Sr2SnN2 in Cmce / r2SCAN / root mean square displacement (RMSD) of Sr along the crystallographic a axis at 298 K: 0.087 Å / r.m.s. amplitude of vibration of strontium parallel to the b axis at 298 K: 0.086 Å / root mean square atomic displacement (Sr, ∥ c, 298 K): 0.090 Å / root mean square displacement (RMSD) of Sn along the crystallographic a axis at 298 K: 0.088 Å / r.m.s. amplitude of vibration of tin parallel to the b axis at 298 K: 0.077 Å / root mean square atomic displacement (Sn, ∥ c, 298 K): 0.078 Å
Ni7PtSi8 in P-1 / r2SCAN (remark: without LO-TO splitting) / maximum zone-center phonon frequency (no LO-TO splitting): 430 1/cm
Sr2CoTaO6 in Fm-3m / r2SCAN+U / ω_max: 866 1/cm / ⟨ωph⟩: 344 1/cm / Debye temperature from the mean lattice vibrational frequency: 660 K / max. phononic bandgap width: 102 1/cm / ZPE: 64.0 meV atom⁻¹ / gravimetric heat capacity at constant volume (298 K): 0.379 kJ/(kg K)
In3AlO6 in R-3, holes / r2SCAN + spin-orbit coupling / Seebeck coefficient α for a doping density of 1e+18/cm³ at 900 K: 851 uV/K / Seebeck coefficient α for a doping density of 1e+19/cm³ at 900 K: 652 uV/K / Seebeck coefficient α for a doping density of 1e+20/cm³ at 900 K: 454 uV/K / Seebeck coefficient α for a doping density of 1e+21/cm³ at 900 K: 256 uV/K
Cd2OTe in I-42d / r2SCAN / cell volume per atom: 23.8 Å³/atom
yttrium orthoaluminate in R-3c / r2SCAN / gravimetric heat capacity at constant volume (298 K): 0.549 kJ/(kg K)
V4O7F5 in P1, at a temperature of 600 K / r2SCAN+U / upper cut-off frequency enclosing 50% of the integrated spectral thermal conductivity κ(ω) for 100 nm grains: 97 1/cm / upper cut-off frequency enclosing 90% of the integrated spectral thermal conductivity κ(ω) for 100 nm grains: 423 1/cm
lucabindiite (KAs4O6Cl) / r2SCAN and r2SCAN+rVV10 / frequency of the highest polar LO mode: 730 1/cm
Mn2GeO4 in Pbam, at 300 K / r2SCAN+U / 50% thermal conductivity accumulation frequency: 93 1/cm / 90% thermal conductivity accumulation frequency: 257 1/cm
Rb2MnBr4 in I4/mmm / r2SCAN+U+rVV10 / ω_max: 214 1/cm / highest zone-centre LO frequency: 214 1/cm / ⟨ωph⟩: 87 1/cm / Debye temperature from the mean lattice vibrational frequency: 168 K / max. phononic bandgap width: 0 1/cm / ZPE: 16.3 meV atom⁻¹
β-cadmium oxalate, hole transport / r2SCAN + spin-orbit coupling / Seebeck coefficient α for a doping density of 1e+18/cm³ at 600 K: 791 uV/K / Seebeck coefficient α for a doping density of 1e+19/cm³ at 600 K: 592 uV/K / Seebeck coefficient α for a doping density of 1e+20/cm³ at 600 K: 394 uV/K / Seebeck coefficient α for a doping density of 1e+21/cm³ at 600 K: 197 uV/K
scheelite-type neodymium arsenate, at a temperature of 300 K / r2SCAN / κph ∥ a: 9.4 W m⁻¹ K⁻¹ / b-axis lattice thermal conductivity: 9.4 W m⁻¹ K⁻¹ / c-axis lattice thermal conductivity: 6.8 W m⁻¹ K⁻¹
PdGeTeS2 in C2/m / r2SCAN+rVV10 / gravimetric heat capacity at constant volume (298 K): 0.307 kJ/(kg K)
Al2GeSe in I-42d, n-type carriers / r2SCAN + spin-orbit coupling / maximum PF/τ at 300 K with a Seebeck coefficient of at least 100 μV/K in magnitude: 6.8 ×10¹⁰ W/(m K² s) / maximum PF/τ at 900 K with a Seebeck coefficient of at least 100 μV/K in magnitude: 44 ×10¹⁰ W/(m K² s)
Pd(SO4)2 in C2/m / r2SCAN+rVV10 and r2SCAN / conduction-band Fröhlich electron–phonon coupling constant: 2.10 / conduction-band polaron binding energy: 162 meV / electron-polaron mass m_pol: 5.1 mₑ / ⟨ħω_LO⟩: 77 meV
pyrite-type ZnSe2 in Pa-3 / r2SCAN / wavenumber of the most intense infrared band: 123 1/cm / band strength A of the most intense IR absorption: 450 km/mol / total infrared intensity: 594 km/mol / frequency of the highest polar LO mode: 183 1/cm